{"compound": "Ti2In5", "space_group": "P4/mbm", "system": "neutral Ti vacancy, Ti-rich", "method": "r²SCAN", "defect formation energy (no ionic relaxation) [eV]": 1.53, "change in total magnetization [Bohr magnetons]": 1.4}